r²SCAN predicts that a neutral vacant arsenic site (site 2 of 2) in Ca3Sc2HfAs6 (space group C2/m, #12) (36-atom cell, from the pure elements) has a defect formation energy of 1.13 eV. r2SCAN+rVV10 gives SrNi4In2 (space group I4/mcm, #140) (remark: doubtful: it includes the strain energy of another functional's geometry) an energy of formation of -0.18 eV per atom. r²SCAN gives the (11-20) surface of K3LaBr6 (space group R-3) (12.4 Å film) a surface energy of 0.23 J/m². r²SCAN predicts that a lithium-on-iridium substitution in A15 Cr3Ir (1 in 8) has a density of states within about 0.4 eV of the Fermi level of 1.170 states/eV per atom. r²SCAN predicts that a hydrogen-on-oxygen substitution in rhombohedral perovskite lanthanum gallate (1 in 18) has a substitution energy of 5.99 eV. GAM predicts that Ga substituting for Fe in Zr3FeN (space group Cmcm) (1 in 6) has a density of states within about 0.4 eV of the Fermi level of 0.779 states/eV per atom. r²SCAN gives a lutetium-on-uranium substitution in UNi4Zn (space group F-43m, #216) (1 in 4) a density of states within about 0.4 eV of the Fermi level of 0.963 states/eV per atom. r2SCAN+SOC gives a lead-on-gallium substitution in La2Ag3GaAl4 (space group P-4m2, #115) (1 in 4) a density of states within about 0.4 eV of the Fermi level of 0.417 states/eV per atom. r²SCAN predicts that the (111) facet of Fe (iron) (space group Fm-3m, #225) (7.9 Å film) (remark: doubtful) has a net moment of 2.92 μB per atom. r2SCAN+D3(BJ) predicts that Mo substituting for Ta (12-fold site) in Ta3B4 (space group Immm) (1 in 15) has a substitution energy of 1.34 eV. r²SCAN gives a neutral La vacancy (14-fold site) in La3Rh2In3 (space group P-1) (32-atom cell, from the pure elements) a defect formation energy of 2.63 eV. r2SCAN+D3(BJ)-ATM predicts that an ultrathin sheet of ordered Sn0.5Ge0.5S0.5Se1.5 (space group P21/m, #11) (1 layer) has a cleavage energy of 0.24 J/m².